Calculations on a Sb_Zn center in MgZn3Se4 (P-43m, #215) (ordered alloy) with HSE06 yield a shortest Sb–Se bond length, q = 0 of 2.73 Å, a Sb dopant offset from the lattice site at q = 0 of 0.76 Å, a shortest Sb–Zn bond length, q = -1 of 2.66 Å and a Sb dopant offset from the lattice site at q = -1 of 0.79 Å.